1. alpha′-InAg3, uniaxial [111] strain of +1%, laterally clamped: BEEF-vdW average DOS within approximately ±0.2 eV of the Fermi level 0.326 states/eV per atom, ⟨vF⟩ 11.71 10⁵ m/s